{"formula": "copper monoxide (CuO)", "sg": "P4_2/mmc, No. 131", "case": "neutral lithium interstitial defect, supercell size: 32 atoms", "xc": "vdW-DF-C09", "density of states N(E) averaged over approximately E_F ± 0.4 eV [states/eV per atom]": 0.545}
{"formula": "Ag2Sb2TeSe3", "sg": "I4/mmm, No. 139", "xc": "r2SCAN meta-GGA", "density of states N(E) averaged over approximately E_F ± 0.4 eV [states/eV per atom]": 0.374}